Calculated properties

Formula & Space group & Case & Functional & Remark & Formation enthalpy [eV/atom] & experimental value \\
\hline
orthorhombic intermetallic MnFePtNi$_{5}$ & #47 & - & PBEsol & doubtful: it includes the strain energy of another functional's geometry & -0.11 & - \\
hexagonal intermetallic Mg$_{3}$Pb & #194 & - & PBEsol & - & -0.07 & - \\
tetragonal intermetallic Cr$_{2}$MnFe & #123 & - & PBE & doubtful & 0.11 & - \\
hexagonal ordered BiGa$_{0.5}$In$_{0.5}$O$_{3}$ & #187 & - & SevenNet-0+D3(BJ) (machine-learned potential) & - & -1.51 & - \\
hexagonal tungsten platinum germanide (WPtGe) & #189 & - & BLYP & doubtful: it includes the strain energy of another functional's geometry & 0.33 & - \\
WC-type NbN & #187 & - & PW91 & - & -1.20 & NbN (phase not stated): formation enthalpy = -236.4 kJ/mol (298.15 K) \\
HfMoSe2Te2 & - & sheet & AM05 & - & -0.59 & - \\
tetragonal cesium lithium indium chloride (Cs$_{2}$LiInCl$_{6}$) & #123 & - & PBE & doubtful: it includes the strain energy of another functional's geometry & -1.64 & - \\
zirconium tin sulfide (ZrSnS$_{4}$) & - & ultrathin sheet & PET-OMat-S (machine-learned potential) & - & -0.92 & - \\
hexagonal hafnium tungsten nitride (HfWN$_{2}$) & #187 & - & PW91 & doubtful: it includes the strain energy of another functional's geometry & -0.98 & - \\
Zr2Si3O10 & C2 & - & PBE & doubtful: it relaxed to a cell whose proportions differ from the given one's by over 8% & -2.95 & - \\
trigonal ordered AlSe$_{0.75}$S$_{0.25}$ & #156 & - & rev-vdW-DF2 & - & -0.84 & - \\
cubic copper chromium iron sulfide (CuCr$_{4}$FeS$_{8}$) & #216 & - & revPBE & doubtful: it includes the strain energy of another functional's geometry & -0.58 & - \\
trigonal calcium zinc oxide (CaZn$_{2}$O$_{3}$) & #156 & - & LDA & doubtful: it includes the strain energy of another functional's geometry & -2.18 & - \\
trigonal ordered In$_{0.25}$Ga$_{0.75}$S & #156 & - & r²SCAN+D3(BJ) & - & -0.78 & - \\
rhombohedral yttrium aluminum oxide (YAlO$_{3}$) & #160 & - & MACE-MPA-0 (machine-learned potential) & - & -3.34 & YAlO3 (perovskite, Pnma): formation enthalpy = -1813.4 kJ/mol, or -3.7589 eV/atom (298 K) \\
BaTiO2S & P4/mmm & - & RPBE & - & -2.38 & - \\
monoclinic ordered Mg$_{0.25}$Cd$_{0.25}$Zn$_{0.5}$O & #6 & - & LDA & doubtful: it includes the strain energy of another functional's geometry & -1.75 & - \\
Er2Cr15Al2 & R-3m & - & PBE & - & 0.16 & - \\
tetragonal ordered Ba$_{0.5}$Sr$_{0.5}$RuO$_{3}$ & #123 & - & MACE-MPA-0 (machine-learned potential) & - & -1.88 & - \\
CsCl-type RuSi & #221 & - & MACE-MPA-0 (machine-learned potential) & - & -0.64 & RuSi (phase not stated): formation enthalpy = -67 kJ/mol (298 K) \\
trigonal Mg$_{2}$Hg$_{4}$Se$_{3}$Te$_{3}$ & #156 & - & PBE & - & -0.52 & - \\
SnS & F-43m & - & LDA & - & -0.16 & SnS (Pnma): formation enthalpy = -0.5182 eV/atom (298 K) \\
Ba3In2O6 & I4/mmm & - & PBEsol & - & -2.23 & - \\